Ti_4 on bare CoSi₂(111) terminated by a Si-Co-Si trilayer, lowest flat-lying form by r²SCAN+rVV10 (remark: the flat form isn't level) → minimum Ti–Ti distance within the cluster 2.54 Å, shortest interatomic distance to Co in the surface 2.32 Å, Q_Bader of the cluster 3.80 e, net Hirshfeld spin moment of the cluster 1.0 Bohr magnetons, adhesion energy of the cluster to the support, without cluster relaxation energy (positive = attractive) 17.70 eV
Ti_2 on W(110)-(2×1)-O (0.5 ML, threefold hollow sites), lowest form found, including any reaction with the surface by r²SCAN+rVV10 (remark: it reacts with the surface, and a lower structure may well be missing) → minimum Ti–Ti distance within the cluster 2.79 Å, shortest interatomic distance to O in the surface 1.80 Å, Q_Bader of the cluster 3.11 e, net Hirshfeld spin moment of the cluster 0.0 Bohr magnetons, adhesion energy of the cluster to the support, without cluster relaxation energy (positive = attractive) 10.45 eV